PET-MAD-S 1.6 (machine-learned potential) run on LuScSe2 (R3m, no. 160) finished: elastic tensor component C44 = 66.48 GPa, ν (Hill average) = 0.261, polycrystalline P-wave velocity = 4.537 km s⁻¹, shear sound speed (polycrystalline) = 2.582 km s⁻¹, Debye temperature derived from elastic moduli = 308.2 K
BLYP run on InGaBAlSb4 (Pm, no. 6) finished: E_f = 0.00 eV/atom
MACE-MPA-0 (machine-learned potential) run on ZrMn2As2 (I4/mmm, no. 139) (remark: doubtful: it relaxed to a cell whose proportions differ from the given one's by over 8%) finished: E_f = -0.42 eV/atom
DFT-LDA run on sphalerite ZnSe (remark: doubtful) finished: direction-averaged optical dielectric constant = 7.489, direction-averaged n(0) = 2.736; vs experiment: electronic permittivity 5.9 (cubic), refractive index 2.62 (average index)
optB88-vdW run on AgPt5 (P4/mmm, no. 123), lattice fixed to that of AgAl5 finished: electronic DOS in a window of about ±0.2 eV centered on the Fermi energy = 1.532 states/eV per atom
HSE12s run on Ti4SnN2O (P-6m2, no. 187) finished: calculated VBM–CBM gap = 0.00 eV
r2SCAN+D3(BJ) run on VZrS3Te (P3m1, no. 156), lattice fixed to that of HfZrS3Te (remark: without LO-TO splitting) finished: highest optical phonon frequency at Γ = 330 cm-1
PBEsol+DMFT run on Nb3CrRu4 (Im-3m) finished: largest long-lived d-shell local moment in the paramagnetic state = 3.599 μ_B, largest equal-time local magnetic moment of any d shell = 3.823 μ_B
DFT (PBEsol) run on Au3TaTe4 (P-43m, no. 215) (remark: without LO-TO splitting) finished: highest optical phonon frequency at Γ = 190 cm-1
r2SCAN meta-GGA run on CuNi4AlP (P4/mmm, no. 123) finished: electronic DOS in a window of about ±0.2 eV centered on the Fermi energy = 0.473 states/eV per atom
r2SCAN meta-GGA run on ZrAg5 (Cmmm, no. 65), lattice fixed to that of ZrPd5 (remark: without LO-TO splitting) finished: highest optical phonon frequency at Γ = 227 cm-1
Stillinger-Weber (force field) run on Cd4Hg2S3TeSe2 (Cm), -3.6% biaxial strain in the (001) plane finished: lowest Γ-point phonon frequency excluding acoustic modes (imaginary reported as negative) = 52.19 cm-1